Q: What does PBE give for trigonal Ta2NbC3 (space group P3)?
A: The calculated band gap is 0.00 eV.